[DFT-LDA] TaNiAl2 (#123), (110) face, 10.0 Å film: work function = 4.6 eV
[HSEsol] W2IrRh (#139), (100) face, 3.9 Å film (remark: doubtful): work function = 4.6 eV
[HSE] MgTaGe, (001) slab, about 14 Å thick (on the ordered crystal's own axes): work function = 4.1 eV
[DFT-LDA] Y4AgIn (#123), (110) face, 10.0 Å film: work function = 2.8 eV
[GGA-PBEsol] MgHf4Zn5 (P4/mmm), (110) surface, 6.9 Å film: work function = 4.2 eV
[HSE] SrPd2ZnAl (#119), (100) face, 6.3 Å film: work function = 3.6 eV
[r²SCAN] Sc5AuAl4 (#123), (110) face, 4.8 Å film: work function = 3.3 eV
[HSE] TiTe (#62), (010) face, 11.0 Å film: work function = 4.1 eV
[r²SCAN] Ir2PtNiAl4 (#99), (110) face, 4.2 Å film: work function = 5.0 eV
[vdW-DF2] Y3Zn2Si4 (#12), (110) face, 11.3 Å film: work function = 3.9 eV
[r2SCAN+SOC] RuIr5Ga4 (#123), (101) face, 11.2 Å film: work function = 4.5 eV
[DFT-LDA] MgCuP (#186), (10-10) face, 10.2 Å film: work function = 4.6 eV
[r²SCAN] InSn5, (010) slab, about 14 Å thick ({110} on the underlying tetragonal axes), with Si for the outermost Sn: work function = 4.9 eV
[r2SCAN+SOC] CaMgIn (#129), (100) face, 13.3 Å film: work function = 3.3 eV
[HSE] Zr8Au (#139), (001) face, 8.4 Å film: work function = 3.5 eV
[GGA-PBEsol] W2PtPd3 (#25), (110) face, 6.8 Å film: work function = 5.2 eV
[r²SCAN] Nb3W2Mo2 (#166), (10-11) face, 7.7 Å film: work function = 4.1 eV
[HSE] Ca3Pd2Sn3 (#12), (010) face, 6.9 Å film: work function = 3.8 eV
[DFT-LDA] AuCuSi (#216), (110) face, 4.0 Å film: work function = 4.9 eV
[r²SCAN] Ag2GaAl4 (#166), (11-20) face, 7.5 Å film: work function = 4.3 eV
[r²SCAN] Ir3CuAl4 (#123), (110) face, 8.4 Å film: work function = 5.1 eV
[DFT-LDA] Y2NiSi2 (C2/m), (010) surface, 8.3 Å film: work function = 3.3 eV
[GGA-PBEsol] Ag3O4 (P21/c), (010) surface, 9.2 Å film: work function = 6.1 eV
[vdW-DF-cx] Pd3Ag (Pm-3m), (111) surface, 9.0 Å film: work function = 5.2 eV
[GGA-PBEsol] CoCu7 (P21/m), (010) surface, 5.0 Å film: work function = 4.5 eV
[r²SCAN] MgY2 (#123), (110) face, 10.3 Å film: work function = 3.2 eV
[r²SCAN] Ir3B2 (Fdd2), (010) surface, 6.0 Å film: work function = 5.2 eV
[GGA-PBEsol] LaAu2ZnAl, (100) film, about 8 Å thick, with Si for the outermost Al: work function = 3.7 eV
[r²SCAN] CrMn2Ni (P4/mmm), (110) surface, 8.2 Å film (remark: doubtful): work function = 4.9 eV
[r²SCAN] RuCoNiAl, (100) slab, about 7 Å thick, with Ir for the outermost Al (remark: doubtful): work function = 4.9 eV
[BEEF-vdW] PtPdTe3Se, 2D sheet (remark: doubtful): work function = 5.5 eV
[DFT-LDA] RhCo2 (P4/nmm), (100) surface, 10.3 Å film: work function = 4.6 eV